DFT results

At the LDA level, polar orthorhombic (Pca21) Hf0.5Zr0.5O2 with Al on 3.12% of the cation sites and Ta on 3.12% of the cation sites (stress-free, one quasi-random Hf15Zr15AlTaO64 cell) (remark: not checked against measurements) shows an a-axis length of 5.193 Å, a b of 4.979 Å and a c-axis length of 5.002 Å.
According to r²SCAN, a random wurtzite Ga0.5Al0.5N alloy has a cell parameter a of 3.144 Å, a lattice constant c of 5.090 Å, an Al-N bond length (average) of 1.894 Å and a Ga-N bond length (average) of 1.946 Å.